Calculated properties

BaCaBiSbO6 in P222; r²SCAN; field gradient Vzz (Bi): -9.11 ×10²¹ V/m²; field gradient's asymmetry (Bi): 0.36; quadrupole coupling size (Bi): 93.0 MHz; highest NQR line (Bi): 15.3 MHz; field gradient Vzz (Sb): -1.41 ×10²¹ V/m²; field gradient's asymmetry (Sb): 0.94
PtCuAg in P3m1, trigonal; r²SCAN; absorption of a small sphere in water (400 to 700 nm): 21 μm²/μm³; absorption of a small sphere in water (700 to 1350 nm): 3.5 μm²/μm³